Simulation summary

Compound	Space group	Case	Theory	Quadrupole coupling eQVzz/h of ¹⁷O [MHz]	Net spin on the atom (in its Voronoi cell) [electrons]
α-quartz GeO2	P3121	vacancy of O next to a vacancy of O, charge -1, spin 1/2, about C2 symmetry, nucleus: O with 2 Ge at 1.72 to 1.81 Å, 4.15 Å from the atom with the most spin, mean of 2 alike	r²SCAN on HSE06 geometries	-6.77	0.052